{"formula": "cubic Y2O3", "sg": "Ia-3", "case": "Al on Y's site next to Ca on Y's site", "xc": "r2SCAN", "remark": "the host may rearrange around Al_Y–Ca_Y(+1)", "(+/0) donor level above the valence band [eV]": 0.28}
{"formula": "HfO2", "sg": "Pca21", "case": "C migration by the vacancy mechanism, polar orthorhombic, on O's site, paired with a vacancy of O, charge -2", "xc": "HSE06", "migration energy along [0 0 1] [eV]": 3.12, "highest TS energy among impurity hops [eV]": 3.12}